Calculated properties

According to r2SCAN+rVV10, the reaction O-H* + MoOF4 → O-MoOF3* + HF at a full inhibitor layer of acetic acid (bound by AcOH + OH* → C2H3O2* + H2O; 5.4 per nm²), less one molecule per cell, on amorphous Al2O3 with 7.2 OH per nm² (1.11 nm² cell) (remark: one patch of a glass that a learned potential made; the reference layer relaxed to a lower form; the slab has a lower form) has a reacting H-F distance at the transition state of 1.10 Å, a reacting Mo-O distance at the transition state of 2.08 Å, a reacting O-H distance at the transition state of 1.27 Å and a reacting Mo-F distance at the transition state of 2.22 Å.

At the r2SCAN+rVV10 level, the reaction O-H* + MoF6 → O-MoF5* + HF at a full inhibitor layer of trimethoxy(propyl)silane (bound by Si(nPr)(OMe)3 + H* → SiC5H13O2* + CH4O; 2.8 per nm²), less one molecule per cell, on amorphous SiO2 with 4.1 OH/nm² (1.45 nm² surface unit cell) (remark: one patch of a glass that a learned potential made; the slab has a lower form) shows a reacting H-F distance at the transition state of 1.24 Å, a reacting Mo-O distance at the transition state of 1.97 Å, a reacting O-H distance at the transition state (shortest of 3) of 1.02 Å, a reacting O-H distance at the transition state (longest of 3) of 1.51 Å and a reacting Mo-F distance at the transition state of 2.13 Å.